Computed values

1. SiOCH model surface of methylated a-SiO2 (2.8 Si-CH3/nm², 1.4 OH/nm²), reaction O-H* + RuCp2 → O-Ru(C5H5)* + CpH (RuCp2 = bis(cyclopentadienyl)ruthenium), 1.45 nm² cell, gas at 10 Pa: transition-state theory on HSE06-D3(BJ)//r2SCAN+rVV10 (remark: not checked against measurements; one patch of a glass that a learned potential made; the slab may have a lower form) Ea,des of the gaseous product at 250 °C (Arrhenius) 1.32 eV, log10(k_des/s⁻¹) of the gaseous product at 250 °C 5.9
2. non-crystalline Al2O3 with 7.2 surface OH groups per square nanometer, reaction O-H* + B2H6 → O-B2H5* + H2, 1.11 nm² cell, gas at 10 Pa: transition-state theory on optB88-vdW//r2SCAN+rVV10 (remark: not checked against measurements; one patch of a glass that a learned potential made; other bonds change too; the slab has a lower form) Ea,des of the gaseous product at 250 °C (Arrhenius) 0.03 eV, log10(k_des/s⁻¹) of the gaseous product at 250 °C 12.8
3. a-Si3N4 with 4.3 NH2/nm² and 4.3 NH/nm², reaction N-H* + Ru(EtCp)2 → N-Ru(EtCp)* + EtCpH (Ru(EtCp)2 = bis(ethylcyclopentadienyl)ruthenium) at a full inhibitor layer of methanesulfonic acid (bound by MeSO3H + NH2* → CH3SO3* + NH3; 3.4 per nm²), less one molecule per cell,, 1.16 nm² cell, gas at 10 Pa: transition-state theory on HSE06-D3(BJ)//r2SCAN+rVV10 (remark: not checked against measurements; its edge-sharing tetrahedra may be unusually reactive; one patch of a glass that a learned potential made; the separated products may be too high; the slab has a lower form; with estimated vibrations) Ea,des of the gaseous product at 250 °C (Arrhenius) 0.95 eV, log10(k_des/s⁻¹) of the gaseous product at 250 °C 9.2